* FeB-type ZrGe: anisotropic Eliashberg theory in r²SCAN superconducting temperature by anisotropic Eliashberg theory in r2SCAN, with any correction for spin-orbit coupling 0.0 K
* Zr2InC MAX phase in #194: anisotropic Eliashberg theory in r²SCAN superconducting temperature by anisotropic Eliashberg theory in r2SCAN, with any correction for spin-orbit coupling 0.0 K
* alpha-ZrSi in #62: anisotropic Eliashberg theory in r²SCAN superconducting temperature by anisotropic Eliashberg theory in r2SCAN, with any correction for spin-orbit coupling 0.0 K
* La2SeCl2 in #166: anisotropic Eliashberg theory in r²SCAN superconducting temperature by anisotropic Eliashberg theory in r2SCAN, with any correction for spin-orbit coupling 0.8 K
* NiPdGe2 in #11: anisotropic Eliashberg theory in r²SCAN superconducting temperature by anisotropic Eliashberg theory in r2SCAN, with any correction for spin-orbit coupling 0.2 K
* NiAl2 in #139: anisotropic Eliashberg theory in r²SCAN superconducting temperature by anisotropic Eliashberg theory in r2SCAN, with any correction for spin-orbit coupling 0.0 K
* YPdAl in #62: anisotropic Eliashberg theory in r²SCAN superconducting temperature by anisotropic Eliashberg theory in r2SCAN, with any correction for spin-orbit coupling 0.1 K
* Mg2TiN2 in P-3m1: anisotropic Eliashberg theory in r²SCAN superconducting temperature by anisotropic Eliashberg theory in r2SCAN, with any correction for spin-orbit coupling 0.6 K
* AlZr3N2 in P63/mmc: anisotropic Eliashberg theory in r²SCAN superconducting temperature by anisotropic Eliashberg theory in r2SCAN, with any correction for spin-orbit coupling 1.4 K
* L12 ZrAl3 in Pm-3m, spin-orbit: if heavy: anisotropic Eliashberg theory in r²SCAN superconducting temperature by anisotropic Eliashberg theory in r2SCAN, with any correction for spin-orbit coupling 0.7 K
* Ti2Rh3 in #139: anisotropic Eliashberg theory in r²SCAN superconducting temperature by anisotropic Eliashberg theory in r2SCAN, with any correction for spin-orbit coupling 2.3 K
* Cu3SeBr2 in Imm2: anisotropic Eliashberg theory in r²SCAN superconducting temperature by anisotropic Eliashberg theory in r2SCAN, with any correction for spin-orbit coupling 0.0 K
* Zr2O in P312: anisotropic Eliashberg theory in r²SCAN superconducting temperature by anisotropic Eliashberg theory in r2SCAN, with any correction for spin-orbit coupling 4.0 K
* La2Al7 in #164: anisotropic Eliashberg theory in r²SCAN superconducting temperature by anisotropic Eliashberg theory in r2SCAN, with any correction for spin-orbit coupling 0.3 K